DFT results

Calculations on Sr3Ca5N4Se (Cm, monoclinic) with PET-OMat-S (machine-learned potential) (remark: doubtful: the cell and its end members may not have kept one structure) yield a mixing energy relative to Ca8N4Se and Sr8N4Se in the F-43m structure of -19.82 meV per atom.